Computed values

- cubic YPtBi (#216): DFT-r2SCAN ΔHf -1.17 eV per atom
- hexagonal Sr2CuBeSi2 (#187): DFT-r2SCAN ΔHf -0.36 eV per atom